Computed values

- TiInBr6 in R-3, #148: LDA density of states N(E) averaged over approximately EF ± 0.2 eV 0.358 states/eV per atom
- CuAg4 in Immm, #71: GGA-PBEsol density of states N(E) averaged over approximately EF ± 0.2 eV 0.252 states/eV per atom, polycrystalline shear modulus in the Voigt-Reuss-Hill approximation 29.84 GPa, aggregate Young's modulus Y (VRH) 82.95 GPa, ν_VRH 0.390, aggregate compressional wave velocity VP 3.973 km s⁻¹, isotropic aggregate VS 1.686 km s⁻¹
- Pt2Mg3 in P-3m1, #164: AM05 density of states N(E) averaged over approximately EF ± 0.2 eV 0.374 states/eV per atom, polycrystalline shear modulus in the Voigt-Reuss-Hill approximation 40.94 GPa, aggregate Young's modulus Y (VRH) 107.2 GPa, elastic stiffness coefficient c11 143.6 GPa, elastic stiffness coefficient c12 71.77 GPa, elastic stiffness coefficient c13 57.07 GPa
- In in I4/mmm, +3% uniaxial strain along [001]: TM density of states N(E) averaged over approximately EF ± 0.2 eV 0.414 states/eV per atom, mean Fermi velocity ⟨vF⟩ 16.17 10⁵ m/s
- Hf4MnFe3 in P4/mmm: HSE density of states N(E) averaged over approximately EF ± 0.2 eV 0.223 states/eV per atom, spin polarization P close to the Fermi level -43.28 %, maximum atom-resolved spin moment 1.151 μB
- HfZrN2 in R-3m, #166: revTPSS density of states N(E) averaged over approximately EF ± 0.2 eV 0.313 states/eV per atom, mean Fermi velocity ⟨vF⟩ 8.334 10⁵ m/s
- Hf3SSeTe4 in P3m1, #156, external pressure of 6 GPa: rev-vdW-DF2 density of states N(E) averaged over approximately EF ± 0.2 eV 0.301 states/eV per atom
- PoSe3 in Im-3m, #229: r²SCAN density of states N(E) averaged over approximately EF ± 0.2 eV 0.562 states/eV per atom, mean Fermi velocity ⟨vF⟩ 13.08 10⁵ m/s